Calculated properties

crystal & system & method & remark & result \\
\hline
aqueous conversion of [Zn(CH2N5)2(H2O)4] (octahedral, singlet, ligand bound by 2 ring N) to [Zn(CH2N5)2(H2O)2] (tetrahedral, singlet, ligand bound by 2 ring N) & balanced by liquid water; ligand, in any protonation state: 5-aminotetrazolate & ωB97M-V/SMD//B3LYP-D4 with no outer waters & not checked against measurements & ΔG° at 25 °C -4.3 kJ mol⁻¹ \\
a Ge dangling bond (backed by two Ge and one O) near the interface of HfO2 on Ge(001) & 0.4 Å into the Ge from interface 2, the lower (001) face of Ge against HfO2, total charge 0, reaction: Ge• + H2 → Ge-H + H & LC-ωPBE & one path at one site in one model; the released atom ends up bonded, not free; the start is hardly a minimum; not checked against measurements & E_TS − E_IS 0.01 eV \\